When SnSi4Ge5 in R3m is calculated with DFT (r2SCAN) (remark: without LO-TO splitting), the ω_max(Γ) is 407 cm⁻¹.
We ran SCAN on tetragonal V₂CuAl in I4/mmm and found that its DOS within ~0.2 eV of E_F is 0.665 states/eV per atom and its average v_F is 3.739 10⁵ m/s.
We ran DFT-PBEsol on trigonal CsKAsH in P3m1 (remark: without LO-TO splitting) and found that its ω_max(Γ) is 1873 cm⁻¹.
We ran DFT (r2SCAN) on Ca2NiCu in Amm2 and found that its intrinsic resistivity at 300 K is 10.5 μΩ·cm.
When tetragonal lanthanum orthovanadate is calculated with SCAN0, the calculated lowest direct bandgap is 5.625 eV.
When cubic Zn₄OTe₃ in P-43m (-1.5% isotropic strain within the (001) plane) is calculated with hybrid DFT (HSE06) (remark: doubtful), the calculated lowest direct bandgap is 0.543 eV.
We ran mBEEF on orthorhombic BaCa₃SbTe₂Cl in Immm (remark: doubtful) and found that its average electron effective mass is 0.47 m0.
When YCuSnSe3 in Ama2 is calculated with DFT (r2SCAN), the static ε_r is 21.5.
When Ba2CrVSO5 in I4mm is calculated with AM05 (remark: not the ground state), the maximum local spin moment is 2.671 Bohr magnetons.
When tetragonal In₃P₂Bi in I-4m2 is calculated with DFT (r2SCAN), the E_form is -0.20 eV/atom.
When Al2PAs in P-4m2 (at 4 GPa) is calculated with MS0, the cell volume per atom is 20.9 A^3/atom.
When GeGa2O4 in Ama2 is calculated with DFT (r2SCAN), the longest center-to-vertex distance in the Ga coordination polyhedron is 1.895 angstrom.